First-principles data

We ran r2SCAN meta-GGA on Tb3FeCr2Te4 (space group P4mm) and found that its shear modulus is 19 GPa and its Young's modulus is 53 GPa.
We ran r2SCAN meta-GGA on Ca4MgPtSi2 (space group I4/mcm) and found that its shear modulus is 32 GPa and its Young's modulus is 80 GPa.
When Pt2CuBe (space group Fm-3m) is calculated with DFT (PBEsol), the shear modulus is 66.4 GPa and the Young's modulus is 182 GPa.
We ran r2SCAN meta-GGA on RuNb3O10 (space group I4/mmm) and found that its shear modulus is 68 GPa and its Young's modulus is 181 GPa.
When Zr3TiMnRuO (space group F-43m) is calculated with r2SCAN meta-GGA, the shear modulus is 79 GPa and the Young's modulus is 202 GPa.
When Zr2SnO2 (space group I4/mmm) is calculated with r2SCAN meta-GGA, the shear modulus is 42 GPa and the Young's modulus is 113 GPa.
When Cd3AsI3 (space group R3m) is calculated with r2SCAN meta-GGA, the shear modulus is 9 GPa and the Young's modulus is 22 GPa.
When ScZr3Fe3RuSn4 (space group Pm) is calculated with r2SCAN meta-GGA, the shear modulus is 47 GPa and the Young's modulus is 123 GPa.
We ran r²SCAN+rVV10 on CrMo4O15 (space group P1) and found that its shear modulus is 33.1 GPa and its Young's modulus is 79.1 GPa.
When CaMn3Si2 (space group P6/mmm) is calculated with r2SCAN meta-GGA, the shear modulus is 65 GPa and the Young's modulus is 154 GPa.
When Mo2TcNi3Si3 (space group Pnma) is calculated with r2SCAN meta-GGA, the shear modulus is 95.5 GPa and the Young's modulus is 254 GPa.
When CoAs (space group Pnma) is calculated with r2SCAN meta-GGA, the shear modulus is 87 GPa and the Young's modulus is 220 GPa.
We ran r2SCAN meta-GGA on K8Ag2MoS8 (space group C2) and found that its shear modulus is 6 GPa and its Young's modulus is 15 GPa.
When Pr3Lu3CrSbTe (space group Pnnm) is calculated with r2SCAN meta-GGA, the shear modulus is 22 GPa and the Young's modulus is 58 GPa.
We ran r2SCAN meta-GGA on Ca2YFe4Cu2Ge6 (space group I4/mmm) and found that its shear modulus is 46 GPa and its Young's modulus is 119 GPa.
We ran r²SCAN+rVV10 on CdZnSnBiSbTe (space group P3m1) and found that its shear modulus is 17 GPa and its Young's modulus is 45 GPa.
We ran r2SCAN meta-GGA on Ti7CrC8 (space group Fm-3m) and found that its shear modulus is 171 GPa and its Young's modulus is 420 GPa.
We ran r2SCAN meta-GGA on Fe2GaAl (space group I4/mmm) and found that its shear modulus is 79 GPa and its Young's modulus is 198 GPa.
When SbC2N2F5 (space group Cmcm) is calculated with r²SCAN+rVV10, the shear modulus is 7 GPa and the Young's modulus is 18 GPa.
We ran r2SCAN meta-GGA on Al(N3)3 (space group R-3) and found that its shear modulus is 5 GPa and its Young's modulus is 13 GPa.
We ran r2SCAN meta-GGA on Sr3Er2Ru12O36 (space group P-3m1) and found that its shear modulus is 47 GPa and its Young's modulus is 124 GPa.
When Co2PtCu2 (space group P4/mmm) is calculated with r2SCAN meta-GGA, the shear modulus is 80 GPa and the Young's modulus is 211 GPa.
We ran r²SCAN+U on V3O4 (space group C2/c) and found that its shear modulus is 61 GPa and its Young's modulus is 166 GPa.
When Zn3CrN4 (space group I-42m) is calculated with r2SCAN meta-GGA, the shear modulus is 70 GPa and the Young's modulus is 184 GPa.
We ran r²SCAN+rVV10 on Li2Y2Sn2Mo9O24 (space group R3m) and found that its shear modulus is 48 GPa and its Young's modulus is 121 GPa.
When MgBeSi (space group F-43m) is calculated with r2SCAN meta-GGA, the shear modulus is 60 GPa and the Young's modulus is 145 GPa.
When Sc3Ge (space group Cmcm) is calculated with r2SCAN meta-GGA, the shear modulus is 48 GPa and the Young's modulus is 117 GPa.
When V6AsP (space group F4132) is calculated with r2SCAN meta-GGA, the shear modulus is 128 GPa and the Young's modulus is 320 GPa.
We ran r2SCAN meta-GGA on NiTi6N7 (space group C2/m) and found that its shear modulus is 192 GPa and its Young's modulus is 470 GPa.
We ran r²SCAN+rVV10 on MgV2Se3 (space group P63/mcm) and found that its shear modulus is 49 GPa and its Young's modulus is 122 GPa.
When KCN (space group Pmmn) is calculated with r2SCAN meta-GGA, the shear modulus is 6 GPa and the Young's modulus is 16 GPa.
We ran r²SCAN+U on SrCuCoF7 (space group C2/c) and found that its shear modulus is 30 GPa and its Young's modulus is 77 GPa.